Simulation summary

PBEsol gives tetragonal gadolinium silicide (Gd3Si2) (space group No. 127) a net magnetic moment μ of 4.45 Bohr magnetons per atom.
r2SCAN predicts that hexagonal Mn-Ni-Bi compound Mn6NiBi2 (space group No. 189) (-3% biaxial (10-10) strain at constant perpendicular cell length) has a net magnetic moment μ of 0.05 Bohr magnetons per atom.
PBEsol gives tetragonal Mn-Al-Pb compound MnAlPb (space group No. 129) (at the lattice parameters of MnAlGe) a net magnetic moment μ of 0.54 Bohr magnetons per atom.
r2SCAN gives orthorhombic Fe-Co-Ga compound Fe5Co6Ga (space group No. 65) (shear strain of +0.75% between the [001] and [010] directions) a net magnetic moment μ of 2.07 Bohr magnetons per atom.
HSE06 predicts that monoclinic VHf2SeS5 (space group No. 8) (at 1 gigapascals) has a net magnetic moment μ of 0.11 Bohr magnetons per atom.
LDA gives RuInF6 (space group R-3m) (remark: not the ground state) a net magnetic moment μ of 0.19 Bohr magnetons per atom.
r2SCAN predicts that tetragonal Zr-Fe-Rh compound Zr2FeRh (space group No. 123) has a net magnetic moment μ of 0.21 Bohr magnetons per atom.
vdW-DF2 predicts that LiMnIrO6 (space group P-31m) has a net magnetic moment μ of 0.21 Bohr magnetons per atom.
BEEF-vdW gives triclinic C4H10Br2CuN10 (space group No. 2) a net magnetic moment μ of 0.04 Bohr magnetons per atom.
PBEsol gives trigonal Mn2RuC6As6 (space group No. 162) (remark: not the ground state) a net magnetic moment μ of 0.00 Bohr magnetons per atom.
HSEsol gives orthorhombic niobium vanadium oxide (NbVO4) (space group No. 26) a net magnetic moment μ of 0.33 Bohr magnetons per atom.
r2SCAN gives hexagonal Fe-In compound Fe3In (space group No. 194) (up-up-down magnetic order) a net magnetic moment μ of 0.60 Bohr magnetons per atom.
r2SCAN predicts that monoclinic manganese iron mercury oxide (Mn3Fe4HgO12) (space group No. 12) has a net magnetic moment μ of 0.22 Bohr magnetons per atom.
LDA gives hexagonal Mn-Ni compound Mn5Ni (space group No. 194) a net magnetic moment μ of 0.54 Bohr magnetons per atom.
PBEsol gives tetragonal Co-Ga-Pb compound Co4Ga3Pb (space group No. 123) a net magnetic moment μ of 0.10 Bohr magnetons per atom.
WC predicts that orthorhombic Ni-Co-Sn compound NiCo2Sn2 (space group No. 51) has a net magnetic moment μ of 0.10 Bohr magnetons per atom.